DFT results

| Formula | System | Functional | Remark | Result |
|---|---|---|---|---|
| amorphous InGaZnO4 with 6.9 OH groups/nm² | surface O atom (bonded to Ga, and to Ti of the adsorbate; 0.5 Å below the adsorbate-free surface's top heavy atom) beside the adsorbed product of the step O-Ti(OiPr)3* + H2O → O-Ti(OH)(OiPr)2* + iPrOH (earlier: Ti(OiPr)4 binds at O-H and loses OiPr as iPrOH), coverage 0.86 per nm² | r2SCAN ΔSCF on r2SCAN+rVV10 geometries | its lab check passed, but had no case like this; one small patch, and a learned potential made the glass; the surface is metastable, as it has a lower form; the product may have lower forms | O 1s binding energy (referenced to the vacuum level of the adsorbate-free surface, calibrated to one measured line) 535.15 eV; ΔEB(O 1s) relative to the substrate line 0.60 eV; O 1s initial-state shift vs. the substrate line 0.36 eV; final-state term of ΔEB(O 1s) relative to the substrate peak 0.24 eV |
| clean Mo(110) surface | O atom (bonded to C; one of 2 alike) of intact adsorbed dicobalt hexacarbonyl tert-butylacetylene, coverage 0.65 per nm² | PBEsol ΔSCF on r2SCAN+rVV10 geometries | its lab check passed, but had no case like this; partly dissociated, with a bond stretched by over 18%; a charge-transfer final state, so the main line may lie higher | O 1s binding energy (referenced to the Fermi level, calibrated to one measured line) 532.63 eV |
| bare (111) slab of bixbyite-phase In2O3 | surface O atom (bonded to H and 3 In; 0.1 Å above the adsorbate-free surface's top heavy atom) beside reacted HCOOH (split into CHO2 (on In) and H (on O)), coverage 0.56 per nm² | r2SCAN ΔSCF on r2SCAN+rVV10 geometries | other products may be lower | O 1s binding energy (referenced to the vacuum level of the adsorbate-free surface, calibrated to one measured line) 537.05 eV; ΔEB(O 1s) relative to the substrate line 2.11 eV; O 1s initial-state shift vs. the substrate line 0.91 eV; final-state term of ΔEB(O 1s) relative to the substrate peak 1.20 eV |
| clean W(110) surface | O atom (bonded to H, and to 3 W of the surface) of intact adsorbed OH, coverage 0.88 per nm² | PBEsol ΔSCF on r2SCAN+rVV10 geometries | its lab check passed, but had no case like this | O 1s binding energy (referenced to the Fermi level, calibrated to one measured line) 532.82 eV |
| clean (111) surface of Cu2O | surface O atom (bonded to 3 Cu, and to Si of the adsorbate; level with the adsorbate-free surface's top heavy atom) beside reacted SiH2Cl2 (split into ClH2Si (on Cu and O) and Cl (on Cu)), coverage 0.81 per nm² | PBEsol ΔSCF on r2SCAN+rVV10 geometries | its lab check passed, but had no case like this; another termination may be more stable; the surface is metastable, as it has a lower form; includes a rearrangement of the slab; other products may be lower | O 1s binding energy (referenced to the vacuum level of the adsorbate-free surface, calibrated to one measured line) 537.34 eV; ΔEB(O 1s) relative to the substrate line 1.33 eV |
| bare monoclinic-phase HfO2 (-111) substrate | surface O atom (bonded to 3 Hf, and to O of the adsorbate; 0.7 Å below the adsorbate-free surface's top heavy atom) beside adsorbed atomic O, coverage 0.76 per nm² | HSE06 ΔSCF on r2SCAN+rVV10 geometries | its lab check passed, but had no case like this; less sure, as electrons probably drifted into a level that the hole pulls down | O 1s binding energy (referenced to the vacuum level of the adsorbate-free surface, calibrated to one measured line) 537.92 eV; ΔEB(O 1s) relative to the substrate line 2.43 eV |
| bare a-Al2O3 surface | surface O atom (bonded to 3 Al, and to Ga of the adsorbate; 0.5 Å below the adsorbate-free surface's top heavy atom) beside reacted GaMe3 (split into C2H6Ga (on O) and CH3 (on Al)), coverage 0.90 per nm² | HSE06 ΔSCF on r2SCAN+rVV10 geometries | its lab check passed, but had no case like this; one small patch, and a learned potential made the glass; other products may be lower | O 1s binding energy (referenced to the vacuum level of the adsorbate-free surface, calibrated to one measured line) 536.52 eV; ΔEB(O 1s) relative to the substrate line -0.30 eV |
| (2×2) phase of fcc-site O on Ir(111) at 1/4 ML coverage | surface O atom (bonded to 3 Ir, and to Al of the adsorbate; 0.1 Å above the adsorbate-free surface's top heavy atom) beside intact adsorbed AlMeCl2, coverage 0.98 per nm² | PBEsol ΔSCF on r2SCAN+rVV10 geometries | its lab check passed, but had no case like this; at best metastable, as a reacted form is lower | O 1s binding energy (referenced to the Fermi level, calibrated to one measured line) 530.79 eV |
| low-cristobalite SiO2 (101) facet terminated by single silanols at 4.9/nm² | O atom (in C4H12NO3Si; bonded to 2 O; accepting an H bond from O) of the adsorbed product of the step O-SiH2(NEt2)* + O3 → O-SiH2(NEtCHMe-OOOH)* (earlier: SiH2(NEt2)2 binds at O-H and loses NEt2 as HNEt2), coverage 0.61 per nm² | PBEsol ΔSCF on r2SCAN+rVV10 geometries | its lab check passed, but had no case like this; the product may have lower forms; less sure, as electrons probably drifted into a level that the hole pulls down | O 1s binding energy (referenced to the vacuum level of the adsorbate-free surface, calibrated to one measured line) 540.65 eV; ΔEB(O 1s) relative to the substrate line 2.71 eV |
| hydroxylated wurtzite ZnO(0001) surface with 5.6 OH per nm² in bridge sites | O atom (bonded to 2 H, and to Zn of the surface; donating 2 H bonds to O) of intact adsorbed H2O, coverage 0.92 per nm² | r2SCAN ΔSCF on r2SCAN+rVV10 geometries | the slab has an unscreened polarization field; the slab's own field lowers the top's lines by roughly 0.2 eV against the substrate's; a bond of the surface opens | O 1s binding energy (referenced to the vacuum level of the adsorbate-free surface, calibrated to one measured line) 535.40 eV; ΔEB(O 1s) relative to the substrate line 2.12 eV; O 1s initial-state shift vs. the substrate line 0.44 eV |
| clean (110) surface of In0.5Ga0.5As | O atom (bonded to As and Ga of the surface) of adsorbed atomic O, coverage 0.69 per nm² | HSE06 ΔSCF on r2SCAN+rVV10 geometries | its lab check passed, but had no case like this; the alloy is an ordered stand-in; a bond of the surface opens | O 1s binding energy (referenced to the vacuum level of the adsorbate-free surface, calibrated to one measured line) 534.63 eV |
| bare (010) β-Ga2O3 | surface O atom (bonded to 2 Ga, and to Ga of the adsorbate; 0.1 Å below the adsorbate-free surface's top heavy atom) beside reacted GaEt3 (split into C4H10Ga (on O) and C2H5 (on Ga)), coverage 0.73 per nm² | HSE06 ΔSCF on r2SCAN+rVV10 geometries | its lab check passed, but had no case like this; the surface is metastable, as it has a lower form; other products may be lower | O 1s binding energy (referenced to the vacuum level of the adsorbate-free surface, calibrated to one measured line) 536.29 eV; ΔEB(O 1s) relative to the substrate line 0.00 eV |
| hydroxylated monoclinic ZrO2(-111) surface (4.5 bridging OH/nm²) | O atom (in C11H19O2; bonded to C, and to Zr of the surface; accepting an H bond from O; one of 2 alike) of reacted 2,2,6,6-tetramethyl-3,5-heptanedione (enol) (split into C11H19O2 (on Zr) and H (on O)), coverage 0.56 per nm² | HSE06 ΔSCF on r2SCAN+rVV10 geometries | its lab check passed, but had no case like this; other products may be lower | O 1s binding energy (referenced to the vacuum level of the adsorbate-free surface, calibrated to one measured line) 536.24 eV; ΔEB(O 1s) relative to the substrate line 1.61 eV |
| hydroxylated anatase TiO2(001) surface (4.7 terminal OH/nm²) | surface O atom (bonded to O and 2 Ti; 1.3 Å below the adsorbate-free surface's top heavy atom) beside reacted F2 (split into 2 × F (on Ti)), coverage 0.78 per nm² | PBEsol ΔSCF on r2SCAN+rVV10 geometries | its lab check passed, but had no case like this; the real surface's full reconstruction is left out; other products may be lower; less sure, as electrons probably drifted into a level that the hole pulls down | O 1s binding energy (referenced to the vacuum level of the adsorbate-free surface, calibrated to one measured line) 538.44 eV; ΔEB(O 1s) relative to the substrate line 2.75 eV |
| Pt(111)/amorphous ZrO2/Pt(111) stack | O atom (bonded to 1 Pt at 2.05 Å and 2 Zr at 2.07 to 2.14 Å; 2.1 Å into the amorphous ZrO2 from the electrode's outer plane) in a stack | PBEsol ΔSCF on r2SCAN geometries | atoms' shifts narrowly missed their lab check; one small model of the interface; the oxide's binding energies are probably too high | O 1s BE (vs. EF, calibrated to one measured line) 529.45 eV |
| metal-insulator-metal stack (amorphous Al2O3, TaN(001) electrodes) | O atom (bonded to 3 Al at 1.81 to 1.99 Å and 1 Ta at 2.19 Å; 2.0 Å into the amorphous Al2O3 from the electrode's outer plane) in a stack | LAK ΔSCF on r2SCAN geometries | atoms' shifts narrowly missed their lab check; one small model of the interface; the stack has a lower, rebuilt form; the oxide's binding energies are probably too high | O 1s BE (vs. EF, calibrated to one measured line) 532.36 eV |
| amorphous Si2N2O surface with NH2, OH and NH densities of 1.7, 3.4 and 3.4 nm⁻², respectively | O atom (bonded to N and Si of the surface) of adsorbed atomic O, coverage 0.85 per nm² | PBEsol ΔSCF on r2SCAN+rVV10 geometries | its lab check passed, but had no case like this; one small patch, and a learned potential made the glass; the surface is metastable, as it has a lower form; a bond of the surface opens | O 1s binding energy (referenced to the vacuum level of the adsorbate-free surface, calibrated to one measured line) 537.14 eV; ΔEB(O 1s) relative to the substrate line 0.80 eV |
| bare TiSi2 (001) substrate (C54 phase) | O atom (bonded to 2 Si and Ti of the surface) of reacted Mo(CO)6 (split into C6MoO5 (on Si and Ti) and O (on Si and Ti)), coverage 0.64 per nm² | RPBE ΔSCF on r2SCAN+rVV10 geometries | its lab check passed, but had no case like this; the thin slab distorts; the surface is metastable, as it has a lower form; other products may be lower | O 1s binding energy (referenced to the Fermi level, calibrated to one measured line) 531.36 eV |
| clean Cu(111) surface | O atom (bonded to P, and to Cu of the surface) of intact adsorbed PO(OMe)3, coverage 1.14 per nm² | RPBE ΔSCF on r2SCAN+rVV10 geometries | its lab check passed, but had no case like this | O 1s binding energy (referenced to the Fermi level, calibrated to one measured line) 531.89 eV |
| amorphous Ta2O5 between TiN(001) electrodes with 5.2 more O per nm² | O atom (bonded to 1 H at 0.97 Å, 1 Ti at 2.06 Å and 1 Ta at 2.13 Å; bonded to the added H; 2.0 Å into the amorphous Ta2O5 from the electrode's outer plane) at interstitial H (2.4 Å into the amorphous Ta2O5 from the electrode's outer plane) in a stack | LAK ΔSCF on r2SCAN geometries | atoms' shifts narrowly missed their lab check; one small model of the interface; the oxide's binding energies are probably too high | O 1s BE (vs. EF, calibrated to one measured line) 531.76 eV |
| metal-insulator-metal stack (amorphous HfO2, Ti3AlC(001) electrodes) | O atom (bonded to 4 Hf at 2.02 to 2.56 Å; 3.6 Å from the defect's centre; 3.3 Å into the amorphous HfO2 from the electrode's outer plane) at an O vacancy (3.8 Å into the amorphous HfO2 from the electrode's outer plane) in a stack | PBEsol ΔSCF on r2SCAN geometries | atoms' shifts narrowly missed their lab check; one small model of the interface; the stack's own moments are left out; the oxide's binding energies are probably too high | O 1s BE (vs. EF, calibrated to one measured line) 531.38 eV |
| bare Rh(111) | O atom (in C5H7O2; bonded to C, and to Rh of the surface) of the adsorbed product of the step Cu(acac)2 → Cu(acac)* + acac*, coverage 1.01 per nm² | RPBE ΔSCF on r2SCAN+rVV10 geometries | its lab check passed, but had no case like this; the product may have lower forms | O 1s binding energy (referenced to the Fermi level, calibrated to one measured line) 530.22 eV |
| Ru(0001)-(2×2) with 0.25 ML of O in hcp sites | surface O atom (bonded to 3 Ru, and to Al of the adsorbate; 0.1 Å above the adsorbate-free surface's top heavy atom) beside intact adsorbed AlMeCl2, coverage 0.99 per nm² | PBEsol ΔSCF on r2SCAN+rVV10 geometries | its lab check passed, but had no case like this | O 1s binding energy (referenced to the Fermi level, calibrated to one measured line) 531.06 eV |
| hydroxylated (0001) surface of hexagonal La2O3 with 10.0 OH groups per nm² | surface O atom (bonded to 2 La, and to Zr of the adsorbate; 0.3 Å below the adsorbate-free surface's top heavy atom) beside the adsorbed product of the step O-H* + Zr(NMe2)4 → O-Zr(NMe2)3* + HNMe2, coverage 0.83 per nm² | HSE06 ΔSCF on r2SCAN+rVV10 geometries | its lab check passed, but had no case like this; one of several forms of this termination; the surface is metastable, as it has a lower form; the product may have lower forms; a little less sure, as it converged slowly | O 1s binding energy (referenced to the vacuum level of the adsorbate-free surface, calibrated to one measured line) 532.27 eV |